First-principles data

Calculations on orthorhombic Au-Zn compound AuZn (Pmma) with PBEsol+D3(BJ) (remark: doubtful) yield a DOS near EF (about ±0.4 eV) of 0.229 states/eV per atom.
With DFT-PBEsol, we obtain for tetragonal VGeBi (I4mm) a C13 of 51.65 GPa, a C33 of 99.42 GPa, a C44 of 42.00 GPa, a Poisson's ratio (Hill) of 0.272, a longitudinal acoustic velocity (polycrystalline average) of 3.928 km s⁻¹ and a transverse elastic wave velocity in the polycrystal of 2.199 km s⁻¹.
With mTASK, we obtain for Sc2InGaN4 (P3m1) (+1.6% uniaxial strain along [0001], other dimensions held) a calculated bandgap of 2.2 eV.
With DFT-r2SCAN, we obtain for Mn3Co (Pm-3m) (remark: doubtful: a missing or small moment may come from starting with too little spin, or none) a DOS near EF (about ±0.2 eV) of 1.288 states/eV per atom.